We ran optB88-vdW//rev-vdW-DF2 on Al(CH<sub>3</sub>)<sub>3</sub>I on Al-terminated γ-TiAl(110) (remark: the same calculation in rev-vdW-DF2 missed its lab check) and found that its formation energy (reference phases: Al(s), CH<sub>4</sub>(g), HI(g), H<sub>2</sub>(g)) is -0.44 eV.

We ran LAK ΔSCF on r²SCAN geometries on an O atom (neighbours Ga at 1.83 Å (which has 4 O), Ga at 1.84 Å (4 O), Zn at 2.08 Å (5 O); 2.86 Å from the defect) at an O vacancy holding one H (charge -1; as H on metal; the missing O was bonded to 1 In and 2 Ga; nearest metals Ga at 1.8 Å, Ga at 2.0 Å, Ga at 2.8 Å, In at 3.0 Å and Zn at 3.3 Å) in amorphous In-Ga-Zn oxide (In:Ga:Zn = 1:3:2) (remark: not checked against measurements; a learned potential made the glass; metals trap two of the electrons, and in HSE06 such forms are almost never as stable as charge +1; includes a lasting rearrangement of the glass; without the cell's charged background, about 0.2 eV higher per unit of positive charge) and found that its core-electron binding energy shift ΔCEBE of O 1s from the O mean in the defect-free film is -0.51 eV.